Calculated properties

formula, space group, system, theory, remark, ⁹¹Zr quadrupole coupling constant C_Q [MHz], local spin population from Voronoi analysis [electrons]
monoclinic ZrO2, P2_1/c, "(Nb_Zr–Sr_Zr) defect complex, charge 0, spin 1/2, about C1 symmetry, nucleus: Zr with 7 O at 2.03 to 2.48 Å, 2.04 Å from the atom with the most spin", PBEsol on HSE06 geometries, this charge is never the stable one, 30.0, -0.012